formula, space group, functional, remark, result
MnMgTe2, P-4m2, Boltzmann equation in r2SCAN, without scattering by spins, "ratio of largest to smallest principal lattice thermal conductivity at 300 K from the phonon Boltzmann equation at the r²SCAN level 1.08; smallest principal value of the lattice thermal conductivity tensor at 300 K from the Boltzmann transport equation with r²SCAN 12.20 W/(m·K); directionally averaged lattice contribution to the thermal conductivity at 300 K (DFT, r2SCAN) 12.51 W/(m·K)"
AgPtF6, P-1, Boltzmann equation in r2SCAN, without scattering by spins, "ratio of largest to smallest principal lattice thermal conductivity at 300 K from the phonon Boltzmann equation at the r²SCAN level 1.35; smallest principal value of the lattice thermal conductivity tensor at 300 K from the Boltzmann transport equation with r²SCAN 1.44 W/(m·K); directionally averaged lattice contribution to the thermal conductivity at 300 K (DFT, r2SCAN) 1.72 W/(m·K)"
VTaO4, I4_1md, Boltzmann equation in r2SCAN, without scattering by spins, "ratio of largest to smallest principal lattice thermal conductivity at 300 K from the phonon Boltzmann equation at the r²SCAN level 1.05; smallest principal value of the lattice thermal conductivity tensor at 300 K from the Boltzmann transport equation with r²SCAN 10.62 W/(m·K); directionally averaged lattice contribution to the thermal conductivity at 300 K (DFT, r2SCAN) 10.95 W/(m·K)"
MgMn2As2, P-3m1, Boltzmann equation in r2SCAN, without scattering by spins, "ratio of largest to smallest principal lattice thermal conductivity at 300 K from the phonon Boltzmann equation at the r²SCAN level 1.20; smallest principal value of the lattice thermal conductivity tensor at 300 K from the Boltzmann transport equation with r²SCAN 1.94 W/(m·K); directionally averaged lattice contribution to the thermal conductivity at 300 K (DFT, r2SCAN) 2.21 W/(m·K)"
Sm6NpO12, R-3, Boltzmann equation in r2SCAN, without scattering by spins, "ratio of largest to smallest principal lattice thermal conductivity at 300 K from the phonon Boltzmann equation at the r²SCAN level 1.24; smallest principal value of the lattice thermal conductivity tensor at 300 K from the Boltzmann transport equation with r²SCAN 4.48 W/(m·K); isotropic average of the lattice thermal conductivity tensor at 300 K (Boltzmann transport, r2SCAN meta-GGA) 4.84 W/(m·K); direction-averaged κL (r2SCAN, 300 K, 50 nm grains) 2.6 W/(m·K)"
MnSe, P6_3mc, Boltzmann equation in r2SCAN, without scattering by spins, "ratio of largest to smallest principal lattice thermal conductivity at 300 K from the phonon Boltzmann equation at the r²SCAN level 1.16; lowest directional κL at 300 K (r2SCAN) 8.90 W/(m·K); isotropic average of the lattice thermal conductivity tensor at 300 K (Boltzmann transport, r2SCAN meta-GGA) 9.34 W/(m·K)"
MnNa2Cl4, Pbam, Boltzmann equation in r2SCAN, without scattering by spins, "ratio of largest to smallest principal lattice thermal conductivity at 300 K from the phonon Boltzmann equation at the r²SCAN level 1.65; smallest principal value of the lattice thermal conductivity tensor at 300 K from the Boltzmann transport equation with r²SCAN 0.90 W/(m·K); directionally averaged lattice contribution to the thermal conductivity at 300 K (DFT, r2SCAN) 1.1 W/(m·K)"
Er3TlTe2, Immm, Boltzmann equation in r2SCAN+rVV10, "without scattering by electrons; metallic, and in good metals electrons carry most of the heat; the lattice part leaves out scattering by electrons, so may be too high", "ratio of largest to smallest principal lattice thermal conductivity at 300 K from the phonon Boltzmann equation at the r²SCAN level 2.04; smallest principal value of the lattice thermal conductivity tensor at 300 K from the Boltzmann transport equation with r²SCAN 7.97 W/(m·K); isotropic average of the lattice thermal conductivity tensor at 300 K (Boltzmann transport, r2SCAN meta-GGA) 10.92 W/(m·K)"
IrY6O12, R-3, Boltzmann equation in r2SCAN, without scattering by spins, "ratio of largest to smallest principal lattice thermal conductivity at 300 K from the phonon Boltzmann equation at the r²SCAN level 1.26; smallest principal value of the lattice thermal conductivity tensor at 300 K from the Boltzmann transport equation with r²SCAN 5.03 W/(m·K); isotropic average of the lattice thermal conductivity tensor at 300 K (Boltzmann transport, r2SCAN meta-GGA) 5.47 W/(m·K); direction-averaged κL (r2SCAN, 300 K, 20 nm grains) 2.3 W/(m·K)"
Ba3Ta2O7, I4/mmm, Boltzmann equation in r2SCAN, "without scattering by electrons; metallic, and in good metals electrons carry most of the heat; the lattice part leaves out scattering by electrons, so may be too high", "ratio of largest to smallest principal lattice thermal conductivity at 300 K from the phonon Boltzmann equation at the r²SCAN level 2.45; smallest principal value of the lattice thermal conductivity tensor at 300 K from the Boltzmann transport equation with r²SCAN 3.82 W/(m·K); directionally averaged lattice contribution to the thermal conductivity at 300 K (DFT, r2SCAN) 7.5 W/(m·K)"
AgIn3As2Se2, P-4m2, Boltzmann equation in r2SCAN+rVV10, without scattering by electrons, "ratio of largest to smallest principal lattice thermal conductivity at 300 K from the phonon Boltzmann equation at the r²SCAN level 2.71; smallest principal value of the lattice thermal conductivity tensor at 300 K from the Boltzmann transport equation with r²SCAN 0.77 W/(m·K); isotropic average of the lattice thermal conductivity tensor at 300 K (Boltzmann transport, r2SCAN meta-GGA) 1.66 W/(m·K)"
V2SiO5, I4_1/amd, Boltzmann equation in r2SCAN, without scattering by spins, "ratio of largest to smallest principal lattice thermal conductivity at 300 K from the phonon Boltzmann equation at the r²SCAN level 2.17; smallest principal value of the lattice thermal conductivity tensor at 300 K from the Boltzmann transport equation with r²SCAN 5.28 W/(m·K); isotropic average of the lattice thermal conductivity tensor at 300 K (Boltzmann transport, r2SCAN meta-GGA) 9.39 W/(m·K); direction-averaged κL (r2SCAN, 300 K, 20 nm grains) 5.65 W/(m·K)"
In2Sc4O, I4/mmm, Boltzmann equation in r2SCAN, "without scattering by electrons; metallic, and in good metals electrons carry most of the heat; the lattice part leaves out scattering by electrons, so may be too high", "ratio of largest to smallest principal lattice thermal conductivity at 300 K from the phonon Boltzmann equation at the r²SCAN level 4.25; smallest principal value of the lattice thermal conductivity tensor at 300 K from the Boltzmann transport equation with r²SCAN 1.99 W/(m·K); directionally averaged lattice contribution to the thermal conductivity at 300 K (DFT, r2SCAN) 6.31 W/(m·K)"
Ru2Gd5O12, C2/m, Boltzmann equation in r2SCAN, without scattering by spins, "ratio of largest to smallest principal lattice thermal conductivity at 300 K from the phonon Boltzmann equation at the r²SCAN level 1.42; smallest principal value of the lattice thermal conductivity tensor at 300 K from the Boltzmann transport equation with r²SCAN 8.09 W/(m·K); isotropic average of the lattice thermal conductivity tensor at 300 K (Boltzmann transport, r2SCAN meta-GGA) 9.51 W/(m·K); direction-averaged κL (r2SCAN, 300 K, 20 nm grains) 3.29 W/(m·K)"
HfMoN2, Pnma, Boltzmann equation in r2SCAN, "without scattering by electrons; metallic, and in good metals electrons carry most of the heat; the lattice part leaves out scattering by electrons, so may be too high", "ratio of largest to smallest principal lattice thermal conductivity at 300 K from the phonon Boltzmann equation at the r²SCAN level 2.31; smallest principal value of the lattice thermal conductivity tensor at 300 K from the Boltzmann transport equation with r²SCAN 9.59 W/(m·K); directionally averaged lattice contribution to the thermal conductivity at 300 K (DFT, r2SCAN) 13.84 W/(m·K)"
EuB2S4, P2_1/c, Boltzmann equation in r2SCAN, without scattering by spins, "ratio of largest to smallest principal lattice thermal conductivity at 300 K from the phonon Boltzmann equation at the r²SCAN level 2.01; smallest principal value of the lattice thermal conductivity tensor at 300 K from the Boltzmann transport equation with r²SCAN 1.46 W/(m·K); directionally averaged lattice contribution to the thermal conductivity at 300 K (DFT, r2SCAN) 2.1 W/(m·K)"
ZrAsTe, Immm, Boltzmann equation in r2SCAN, "without scattering by electrons; metallic, and in good metals electrons carry most of the heat; the lattice part leaves out scattering by electrons, so may be too high", "ratio of largest to smallest principal lattice thermal conductivity at 300 K from the phonon Boltzmann equation at the r²SCAN level 2.37; smallest principal value of the lattice thermal conductivity tensor at 300 K from the Boltzmann transport equation with r²SCAN 6.41 W/(m·K); directionally averaged lattice contribution to the thermal conductivity at 300 K (DFT, r2SCAN) 10.04 W/(m·K)"
MnSr2SbO6, I4/m, Boltzmann equation in r2SCAN, without scattering by spins, "ratio of largest to smallest principal lattice thermal conductivity at 300 K from the phonon Boltzmann equation at the r²SCAN level 1.22; smallest principal value of the lattice thermal conductivity tensor at 300 K from the Boltzmann transport equation with r²SCAN 3.84 W/(m·K); directionally averaged lattice contribution to the thermal conductivity at 300 K (DFT, r2SCAN) 4.4 W/(m·K)"
ZnMg2S3, Cc, Boltzmann equation in r2SCAN+rVV10, -, "ratio of largest to smallest principal lattice thermal conductivity at 300 K from the phonon Boltzmann equation at the r²SCAN level 1.20; smallest principal value of the lattice thermal conductivity tensor at 300 K from r²SCAN with van der Waals interactions 11.56 W/(m·K); average phonon linewidth-to-frequency ratio at 300 K from the Boltzmann transport equation with r2SCAN 0.91 %; isotropic average of the lattice thermal conductivity tensor at 300 K (Boltzmann transport, r2SCAN meta-GGA) 12.75 W/(m·K)"
W4SrO12, Im-3m, Boltzmann equation in r2SCAN, "without scattering by electrons; metallic, and in good metals electrons carry most of the heat; the lattice part leaves out scattering by electrons, so may be too high", "ratio of largest to smallest principal lattice thermal conductivity at 300 K from the phonon Boltzmann equation at the r²SCAN level 1.00; smallest principal value of the lattice thermal conductivity tensor at 300 K from the Boltzmann transport equation with r²SCAN 18.95 W/(m·K); isotropic average of the lattice thermal conductivity tensor at 300 K (Boltzmann transport, r2SCAN meta-GGA) 18.95 W/(m·K); direction-averaged κL (r2SCAN, 300 K, 20 nm grains) 8.87 W/(m·K)"
Zn2TeSe, R3m, Boltzmann equation in r2SCAN+rVV10, -, "ratio of largest to smallest principal lattice thermal conductivity at 300 K from the phonon Boltzmann equation at the r²SCAN level 1.07; smallest principal value of the lattice thermal conductivity tensor at 300 K from the Boltzmann transport equation with r²SCAN 11.51 W/(m·K); mean fractional phonon linewidth ⟨Γ/ω⟩ at T = 300 K from vdW-corrected r²SCAN 1.1 %; isotropic average of the lattice thermal conductivity tensor at 300 K (Boltzmann transport, r2SCAN meta-GGA) 12.02 W/(m·K)"
Hf4PdC3, R-3m, Boltzmann equation in r2SCAN+rVV10, "without scattering by electrons; metallic, and in good metals electrons carry most of the heat; the lattice part leaves out scattering by electrons, so may be too high", "ratio of largest to smallest principal lattice thermal conductivity at 300 K from the phonon Boltzmann equation at the r²SCAN level 2.37; smallest principal value of the lattice thermal conductivity tensor at 300 K from the Boltzmann transport equation with r²SCAN 2.94 W/(m·K); isotropic average of the lattice thermal conductivity tensor at 300 K (Boltzmann transport, r2SCAN meta-GGA) 5.63 W/(m·K); r²SCAN+rVV10 κl,avg at T = 300 K and grain size d = 20 nm 2.91 W/(m·K)"
Y2SiSe, I41/amd, Boltzmann equation in r2SCAN, "without scattering by electrons; metallic, and in good metals electrons carry most of the heat; the lattice part leaves out scattering by electrons, so may be too high", "ratio of largest to smallest principal lattice thermal conductivity at 300 K from the phonon Boltzmann equation at the r²SCAN level 1.16; smallest principal value of the lattice thermal conductivity tensor at 300 K from the Boltzmann transport equation with r²SCAN 19.48 W/(m·K); isotropic average of the lattice thermal conductivity tensor at 300 K (Boltzmann transport, r2SCAN meta-GGA) 21.50 W/(m·K); direction-averaged κL (r2SCAN, 300 K, 20 nm grains) 5.78 W/(m·K)"
stannite ZnCu2GeS4, I-42m, Boltzmann equation in r2SCAN, -, "ratio of largest to smallest principal lattice thermal conductivity at 300 K from the phonon Boltzmann equation at the r²SCAN level 1.15; smallest principal value of the lattice thermal conductivity tensor at 300 K from the Boltzmann transport equation with r²SCAN 8.49 W/(m·K); mean relative phonon linewidth at 300 K (r2SCAN) 2.4 %; isotropic average of the lattice thermal conductivity tensor at 300 K (Boltzmann transport, r2SCAN meta-GGA) 9.33 W/(m·K)"